* substitutional Ti on an Hf site near the amorphous HfO<sub>2</sub>/amorphous SiO<sub>2</sub> interface, within a-HfO<sub>2</sub>, 0.4 Å beyond interface 2, first shell of 7 O: r2SCAN (remark: one site in one model; includes a wider rearrangement of the stack; not converged with the cell's size; the same calculation in HSE06 missed its lab check) U_eff (q = -2) -0.18 eV, U_eff (q = -3) 0.70 eV
* self-trapped-hole peroxide center with net charge +2 in amorphous In-Zn mixed oxide ([In]:[Zn] = 2:1), on atoms within a few Å of an O site at the top of the valence band, originally bonded to Zn at 1.90 Å, Zn at 2.06 Å, In at 2.19 Å, In at 2.34 Å: HSE06 (relaxed in HSE06) (remark: a learned potential made the glass; not checked against measurements, and a related check on crystals missed; one site in one model) effective U parameter (correlation energy) -0.89 eV
* interstitial H near the interface of amorphous Al2O3 on amorphous InGaZnO4, 0.5 Å into the amorphous InGaZnO4 from interface 1, bonded to 1 O at charge +1, bonded to 1 Ga + 1 Zn at charge -1: HSE06 (remark: one site in one model; this method missed its lab check) U_eff (q = 0) -4.26 eV
* peroxide defect formed by hole self-trapping (charge state +2) in amorphous In-Ga-Zn-O (In:Ga:Zn = 1:2:1), on atoms within a few Å of an O site at the top of the valence band, originally bonded to Ga at 1.92 Å, Zn at 1.92 Å, Zn at 1.95 Å, In at 2.41 Å: r2SCAN (remark: a learned potential made the glass; not checked against measurements, and a related check on crystals missed; a single hole may be bound too weakly; one site in one model; includes a lasting rearrangement of the glass) effective U parameter (correlation energy) -0.23 eV
* an interstitial O2 molecule in amorphous In-Ga-Zn oxide (In:Ga:Zn = 1:3:6), at a site beside a void where it rests at charge 0 as a triplet O2 molecule, with O bonded to no metal, and O bonded to no metal: DD-PBE0 (remark: a learned potential made the glass; not checked against measurements, and a related check on crystals missed; one site in one model) effective U parameter (correlation energy) -0.39 eV
* self-trapped-hole peroxide center with net charge +2 in amorphous In-Zn mixed oxide ([In]:[Zn] = 5:1), on atoms within a few Å of an O site at the top of the valence band, originally bonded to Zn at 1.97 Å, Zn at 1.98 Å, In at 2.18 Å, Zn at 2.19 Å, In at 2.61 Å: r2SCAN (remark: a learned potential made the glass; not checked against measurements, and a related check on crystals missed; a single hole may be bound too weakly; one site in one model; the holes would rather be in the valence band) effective U parameter (correlation energy) 0.13 eV
* N on O's site in amorphous In-Ga-Zn oxide (In:Ga:Zn = 3:2:1), at an O site originally bonded to Ga at 1.88 Å, Zn at 2.15 Å, In at 2.17 Å, Ga at 2.25 Å: HSE06 (remark: a learned potential made the glass; not checked against measurements, and a related check on crystals missed; a single hole may be bound too weakly; one site in one model) effective U parameter (correlation energy) 0.10 eV
* self-trapped holes (a peroxide at charge +2) in amorphous In-Ga oxide (In:Ga = 2:1), on atoms within a few Å of an O site at the top of the valence band, originally bonded to Ga at 1.86 Å, Ga at 1.87 Å, In at 2.15 Å: HISS (remark: a learned potential made the glass; not checked against measurements, and a related check on crystals missed; a single hole may be bound too weakly; one site in one model; includes a lasting rearrangement of the glass) effective U parameter (correlation energy) -0.99 eV
* interstitial molecular O<sub>2</sub> in amorphous InGaZnO<sub>4</sub>, at a site next to a void, relaxing in charge state 0 to triplet O<sub>2</sub> with one O–In bond of 2.63 Å and the other O not bonded to any metal: HSE06 (remark: a learned potential made the glass; not checked against measurements, and a related check on crystals missed; one site in one model) effective U parameter (correlation energy) -0.29 eV
* substitutional Ga on an Hf site near the amorphous HfO<sub>2</sub>/amorphous InGaZn<sub>4</sub>O<sub>7</sub> interface, within a-HfO<sub>2</sub>, 6.1 Å beyond interface 1, first shell of 7 O: r2SCAN (remark: one site in one model; includes a wider rearrangement of the stack; the same calculation in HSE06 missed its lab check) U_eff (q = 0) -0.57 eV
* nitrogen substituting for oxygen in amorphous indium gallium oxide with In:Ga = 3:1, on O site, pre-defect bond distances 1.93 Å to Ga and 2.14/2.16/2.27 Å to In: DD-PBE0 (remark: a learned potential made the glass; not checked against measurements, and a related check on crystals missed; a single hole may be bound too weakly; one site in one model) effective U parameter (correlation energy) -0.87 eV
* H interstitial near the SiO<sub>2</sub>/4H-SiC(1-100) interface, 2.0 Å into the 4H-SiC from interface 1, bonded to 1 C + 1 Si at charge +1, bonded to 1 C at charge -1: HSE06 (remark: one site in one model; this method missed its lab check) U_eff (q = 0) -0.37 eV